Simulation summary

compound  case  theory  remark  closest S-Ti separation at the solute atom [Å]  closest S-Si separation at the solute atom [Å]  Bader charge of the S solute [e]  V_Voronoi of the S solute [Å³]
C54 TiSi2(001)/TiN(111) (N-terminated) coincidence interface with S at a substitutional Si site  energetically preferred site, 1.38 nm² of interface per solute atom, supercell of 7:19 surface unit cells, rotated 4.2°, strain on TiN -3.1% and -3.6%, cell setting with a shortest and c longest  r²SCAN  an idealized interface, with no sites tried inside the TiN  2.38  2.86  -1.22  15.8